Simulation summary

Crystal; Symmetry; System; Functional; Remark; Total carbon spin population [electrons]; Total fluorine spin population [electrons]; Total scandium spin population [electrons]; Total silicon spin population [electrons]
4H-SiC; P63mc; Sc on Si's site next to interstitial F, 4H polytype, charge -1, spin 1/2, on the quasi-cubic site of Si, about C1 symmetry; DD-PBE0 on HSE06 geometries; this charge is never the stable one; 0.84; 0.02; 0.10; 0.05